| crystal | space group | measured | theory | result |
|---|---|---|---|---|
| HfTaC | Pnma | - | revTPSS | calculated density 13.94 g cm⁻³; DOS(E_F) 0.50 per eV per atom |
| Rb3Au3I8 | #15 | - | r2SCAN+rVV10 | calculated density 5.69 g cm⁻³; decomposition energy (negative if stable) 2 meV per atom; crystal binding energy relative to isolated atoms 2.59 eV/atom |
| Sb3PTe6 | #11 | - | HSE06+D3 | calculated density 6.33 g cm⁻³; decomposition energy (negative if stable) 108 meV per atom |
| Cu4GaAl7O16 | #10 | - | r2SCAN+U | calculated density 4.82 g cm⁻³; decomposition energy (negative if stable) 45 meV per atom |
| Na4Ge2Te5 | #2 | - | r2SCAN+rVV10 | calculated density 4.33 g cm⁻³; decomposition energy (negative if stable) -25 meV per atom; crystal binding energy relative to isolated atoms 2.99 eV/atom |
| Ca8CrMo15O32 | #12 | - | r2SCAN+U | calculated density 5.10 g cm⁻³; decomposition energy (negative if stable) 37 meV per atom |
| Be31PdO32 | #1 | - | DFT (r2SCAN) | calculated density 3.18 g cm⁻³; decomposition energy (negative if stable) 82 meV per atom; crystal binding energy relative to isolated atoms 6.15 eV/atom |
| Ag4In | #62 | - | DFT (r2SCAN) | calculated density 10.02 g cm⁻³; decomposition energy (negative if stable) 1 meV per atom; crystal binding energy relative to isolated atoms 2.82 eV/atom; DOS(E_F) 0.28 per eV per atom |
| FeIn7V8O28 | #1 | - | r2SCAN+U | calculated density 4.86 g cm⁻³; decomposition energy (negative if stable) 26 meV per atom |
| MgHg2Se2S | #36 | - | r2SCAN+rVV10 | calculated density 6.38 g cm⁻³; decomposition energy (negative if stable) 85 meV per atom; crystal binding energy relative to isolated atoms 2.61 eV/atom |
| Ba2VS4 | P21/m | - | DFT (r2SCAN) | calculated density 3.87 g cm⁻³; decomposition energy (negative if stable) 18 meV per atom; crystal binding energy relative to isolated atoms 4.83 eV/atom |
| beta-WP2 | - | density 9.17 g/cm³ (MoP2 type) | DFT (r2SCAN) | calculated density 9.21 g cm⁻³; decomposition energy (negative if stable) 15 meV per atom; crystal binding energy relative to isolated atoms 5.32 eV/atom; DOS(E_F) 0.18 per eV per atom |
| LaPdSn2 | #63 | - | DFT (r2SCAN) | calculated density 7.90 g cm⁻³; decomposition energy (negative if stable) -4 meV per atom; crystal binding energy relative to isolated atoms 4.49 eV/atom; DOS(E_F) 0.42 per eV per atom |
| Co7Ni3 | Amm2 | - | DFT (r2SCAN) | calculated density 9.22 g cm⁻³; decomposition energy (negative if stable) 10 meV per atom; crystal binding energy relative to isolated atoms 4.72 eV/atom; DOS(E_F) 0.67 per eV per atom |
| Ca4Mg3 | #139 | - | DFT (r2SCAN) | calculated density 1.68 g cm⁻³; decomposition energy (negative if stable) 18 meV per atom; crystal binding energy relative to isolated atoms 2.00 eV/atom; DOS(E_F) 0.83 per eV per atom |
| SrTi(BO3)2 | #148 | - | DFT (r2SCAN) | calculated density 3.73 g cm⁻³; decomposition energy (negative if stable) 8 meV per atom; crystal binding energy relative to isolated atoms 6.64 eV/atom |
| pyrochlore Cd2Ru2O7 | - | - | DFT (r2SCAN) | calculated density 6.88 g cm⁻³; decomposition energy (negative if stable) -99 meV per atom; crystal binding energy relative to isolated atoms 4.36 eV/atom |
| TaWSe4 | #187 | W0.50Ta0.50Se2 (alloy, CdCl2 type, R-3m): density 8.999 g/cm³ (powder, X-ray density) | r2SCAN+D4 | calculated density 8.65 g cm⁻³; decomposition energy (negative if stable) 21 meV per atom; DOS(E_F) 0.26 per eV per atom |
| BaCuS3 | #4 | - | DFT (r2SCAN) | calculated density 4.03 g cm⁻³; decomposition energy (negative if stable) 52 meV per atom; crystal binding energy relative to isolated atoms 4.03 eV/atom; DOS(E_F) 0.54 per eV per atom |
| Li2SnSiS4 | I-42m | - | r2SCAN+rVV10 | calculated density 3.06 g cm⁻³; decomposition energy (negative if stable) 25 meV per atom; crystal binding energy relative to isolated atoms 3.99 eV/atom |
| BaPtSi | #198 | - | r2SCAN+rVV10 | calculated density 8.14 g cm⁻³; decomposition energy (negative if stable) -179 meV per atom; crystal binding energy relative to isolated atoms 5.44 eV/atom; DOS(E_F) 0.20 per eV per atom |
| Hf2TcSi2 | #127 | - | DFT (r2SCAN) | calculated density 10.41 g cm⁻³; crystal binding energy relative to isolated atoms 6.52 eV/atom; DOS(E_F) 0.527 per eV per atom |
| Cs2NiAs2 | #63 | - | DFT (r2SCAN) | calculated density 4.87 g cm⁻³; decomposition energy (negative if stable) -34 meV per atom; crystal binding energy relative to isolated atoms 2.89 eV/atom |
| Ta63NbN64 | #225 | - | DFT-PBEsol | calculated density 15.31 g cm⁻³; decomposition energy (negative if stable) 296 meV per atom; DOS(E_F) 0.40 per eV per atom |
| hexagonal GeSb2Te4 | #166 | density 6.467 g/cm³ (stable, layered, calculated from lattice parameters) | r2SCAN+D4 | calculated density 6.29 g cm⁻³; decomposition energy (negative if stable) 12 meV per atom |
| Ge3Sb4O12 | #220 | - | r2SCAN+rVV10 | calculated density 5.23 g cm⁻³; decomposition energy (negative if stable) 29 meV per atom; crystal binding energy relative to isolated atoms 4.66 eV/atom |
| Ca3Te2Se | #164 | - | r2SCAN+rVV10 | calculated density 4.22 g cm⁻³; decomposition energy (negative if stable) 18 meV per atom; crystal binding energy relative to isolated atoms 4.44 eV/atom |
| Zr8In4CN3 | #164 | - | DFT (r2SCAN) | calculated density 7.28 g cm⁻³; decomposition energy (negative if stable) 1 meV per atom; crystal binding energy relative to isolated atoms 5.94 eV/atom; DOS(E_F) 0.40 per eV per atom |
| Sr23Ni24GaO72 | P1 | - | DFT-PBEsol | calculated density 5.41 g cm⁻³; decomposition energy (negative if stable) 29 meV per atom |
| Hf5Pt | P4/mmm | - | r2SCAN+rVV10 | calculated density 14.57 g cm⁻³; decomposition energy (negative if stable) 76 meV per atom; crystal binding energy relative to isolated atoms 6.93 eV/atom; DOS(E_F) 1.04 per eV per atom |
| TiP2 | #62 | TiP2 (phase not stated): density 4.272 g/cm³ (X-ray) | DFT (r2SCAN) | calculated density 4.28 g cm⁻³; crystal binding energy relative to isolated atoms 4.70 eV/atom; DOS(E_F) 0.20 per eV per atom |
| Cs2TaI6 | #225 | - | r2SCAN+rVV10 | calculated density 5.31 g cm⁻³; decomposition energy (negative if stable) -18 meV per atom; crystal binding energy relative to isolated atoms 3.20 eV/atom |